[transition-state theory on ωB97M-V//r2SCAN+rVV10] amorphous SiO2 with 4.1 OH/nm², reaction O-H* + MoO2Cl2 → O-MoO2Cl* + HCl at a full inhibitor layer of butyl(dimethylamino)dimethylsilane (bound by SiMe2(nBu)(NMe2) + H* → SiC6H15* + C2H7N; 2.1 per nm²), less one molecule per cell,, 1.45 nm² periodic slab, gas held at 10 Pa (remark: not checked against measurements; one patch of a glass that a learned potential made; the slab has a lower form; with estimated vibrations): activation energy of the reaction from the adsorbed state, from the local Arrhenius slope at 400 °C = 0.69 eV, log10 k_fwd (k_fwd in s⁻¹, adsorbed reactant) at 400 °C = 6.6, log k_b (base 10, backward reaction, s⁻¹) at 400 °C = 8.3, activation energy from the local Arrhenius slope for gaseous product desorption at 400 °C = 0.39 eV, log10[k_des(product) (s⁻¹)] at 400 °C = 12.7, log10 of the reaction probability at 400 °C = -5.8